When substitutional vanadium on the Ti site in tetragonal SrTiO3 (1 out of 8) is calculated with DFT (PBEsol) (remark: doubtful: the moment doesn't fit the electron count, so bands are partly filled on this k-mesh), the cell spin magnetic moment is 0.567 μB and the largest atomic spin magnetic moment is 0.389 μB.

We ran optB88-vdW on Ta substituting for W (site 4 of 4) in W4S5Se3 [P3m1] (1 in 12) (remark: doubtful) and found that its cell spin magnetic moment is 0.000 μB and its largest atomic spin magnetic moment is 0.000 μB.